Simulation summary

When Cu$_2$Au$_5$Al (space group Pbam, No. 55) is calculated with DFT (r2SCAN), the magnetic moment is 0.0 μB per atom.

We ran optB86b-vdW on LiHgAsO4 (space group I-4) and found that its E$_{form}$ is -1.3 eV/atom.

We ran r²SCAN+U on GeMoO$_4$ (space group I4$_1$md, No. 109) and found that its modulus of elasticity in shear is 111 GPa and its Young's modulus is 289 GPa.

We ran r²SCAN+rVV10 on CdZnGa$_4$S$_8$ (201) (space group P$\bar{4}$, No. 81) (remark: perhaps lowered by a distortion) and found that its E$_{surf}$ is 0.7 J m-2.